Calculated properties

4H-SiC (space group P63mc), In on Si's site, 4H polytype, hexagonal (h) Si site, charge -1, no free-carrier scattering, 1e20 defects/cm³ by PBEsol (partly with r2SCAN force constants) + T-matrix and Boltzmann transport (remark: the same calculation in r2SCAN missed its lab check on dopants that give free carriers; the defect's scattering is probably a little low; from a small supercell, whose images affect the defect strongly) → lattice thermal conductivity perpendicular to the c axis at 300 K 164 W m⁻¹ K⁻¹, κ<sub>L</sub> ∥ c at 300 K 144 W m⁻¹ K⁻¹